Simulation summary

outward migration of fluorine at Ir(111), 1.7 F atoms/nm², from its most stable site 2.15 to 4.3 Å deep to that on the surface by r2SCAN+rVV10 on rescaled rev-vdW-DF2 geometries (remark: not checked against measurements; the saddle leads to a state with a displaced host atom; not the effective barrier, as the route passes a lower minimum that would trap the atom) → E_TS − E_IS without zero-point energy 0.38 eV
a single Zr adatom on Zn(0001) by r2SCAN+rVV10 (remark: this method missed its lab check on metal adatoms) → ΔE_ads from the free atom (negative = exothermic) -3.662 eV
amorphous In-Ga-Zn oxide (In:Ga:Zn = 3:2:1), Zn atom (bonded to 5 O; to 4 O without the defect; 3.77 Å from the defect) at interstitial H (charge -1; as a hydroxyl; nearest metals Ga at 2.3 Å, Zn at 2.6 Å, In at 2.7 Å, Ga at 2.7 Å and Ga at 3.0 Å) by HSE06 on r2SCAN geometries (remark: such values missed their lab check; a learned potential made the glass; it may ionize in a larger cell; metals trap two of the electrons, and in HSE06 such forms are almost never as stable as charge +1) → ⁶⁷Zn quadrupole coupling C_Q (eQV_zz/h) -18.1 MHz
the reaction RuCl2(CO)3* + H* → RuCl(CO)3* + HCl* on Ru(0001) precovered with 9.8 H per nm², 1.02 nm² cell by RPBE//rev-vdW-DF2 (remark: the barrier may be too high, as the path starts above the reactants' lowest state; the barrier may be too low, as DFT didn't follow the whole path; DFT didn't follow the whole path) → activation energy relative to the separately adsorbed reactants 1.23 eV
Si(111), with one OH on each top Si atom, ordered monolayer of the aminosilane C14H16F17NSi (O-H* + R-SiMe2(NMe2) → O-SiMe2R* + HNMe2, R = 1H,1H,2H,2H-perfluorodecyl), 3.13 molecules per nm², 2 per cell by rev-vdW-DF2 (remark: this kind of calculation missed its lab check; such changes were mostly too negative) → vacuum level shift ΔE_vac on coating, excluding band bending 0.74 eV
F-terminated α-cristobalite SiO2(101) (4.9 F/nm²), N atom (in C6H18N3Zr; bonded to 2 C and Zr; one of 2 alike) of reacted Zr(NMe2)4 (split into C6H18FN3Zr (with F from the slab, on O and Si) and C2H6N (on Si)), coverage 0.61 per nm² by HSE06 ΔSCF on r2SCAN+rVV10 geometries (remark: not checked against measurements; other products may be lower) → binding-energy shift of the N 1s photoelectron peak relative to the N site bonded to 2 C and Zr in the gas-phase TDMAZ precursor 1.32 eV
zinc blende boron nitride, Co substituting for B (CoB), charge 0, spin 1, about Cs symmetry, nucleus: Co with 4 N at 1.77 to 1.79 Å, part of the defect and with the most spin by HSE06 hybrid DFT (remark: transition-metal guests' couplings missed their lab check; the orbital term is left out, and may be large) → ⁵⁹Co principal hyperfine coupling constant (smallest in magnitude) 20.9 MHz, intermediate-magnitude principal value of the ⁵⁹Co hyperfine tensor -124 MHz, ⁵⁹Co A-tensor principal component (largest in magnitude) -167 MHz, core-polarization contribution to the isotropic hyperfine coupling of ⁵⁹Co -185 MHz
Ga2(NiPr2)2H4 as a crystalline solid, molecular crystal, space group C2/c, 2 formula units per primitive cell, hypothetical packing copied from the Al analogue by rev-vdW-DF2 (remark: this method missed its lab check on differences between like compounds; melting and decomposition are ignored; this method overstates metal-organics' vapor pressures, on average over tenfold; a very soft mode may overstate the entropy and pressure; this functional's sublimation energies depend on the pseudopotentials) → log10 vapour pressure (Pa) at 100 °C 0.4
wurtzite GaN [P63mc], B on Ga's site next to a vacancy of N, charge +3, Cs symmetry, local vibrational mode: the 4th highest of 9 by r2SCAN meta-GGA (remark: may lie within the host's longitudinal optical band) → mode frequency (harmonic) 758 cm^-1, harmonic vibrational frequency with the defect's ¹¹B replaced by ¹⁰B 782 cm^-1
alpha-dibismuth triselenide, Mg interstitial (Mg_i) by DD-RSH-CAM → closest magnesium–selenium distance, charge state +2 2.72 Å
a-InZnO (In:Zn = 1:2), O atom (of a hydroxyl; neighbours Zn at 1.89 Å (which has 4 O), Zn at 1.94 Å (4 O), Zn at 2.05 Å (4 O); H at 1.060 Å; 1.06 Å from the defect) at interstitial H (charge +1; as a hydroxyl; nearest metals Zn at 2.4 Å, Zn at 2.4 Å, Zn at 2.5 Å, Zn at 2.6 Å and In at 2.6 Å) by r2SCAN with a full core hole (remark: such values missed their lab check; a learned potential made the glass) → O K-edge onset energy relative to that of the same atom in the defect-free cell 1.30 eV, O K-edge XAS centroid shift vs. the same atom in the defect-free structure 1.12 eV
monoclinic hafnium(IV) oxide [P2_1/c, monoclinic], Sc–N complex (ScHf–NO), in its lowest form at each charge by r2SCAN meta-GGA (remark: the supercell may bias an open shell's anisotropy; not checked against measurements) → algebraically smallest eigenvalue of P_ij, the elastic dipole tensor, in the +1 charge state with E_F at the valence-band edge (positive if the crystal expands) -0.4 eV, intermediate principal value of the elastic dipole tensor (positive = expansive) for charge state +1, Fermi level at the VBM 1.4 eV, highest elastic dipole principal value for the defect with charge +1, Fermi level at the top of the valence band (expansion positive) 7.5 eV